compound, symmetry, method, a-axis hole effective mass [m_e], hole effective mass along [010] [m_e], c-axis hole effective mass [m_e]
CsZnRhF6, "Imma, orthorhombic", DFT (r2SCAN), 2.5, 12, 22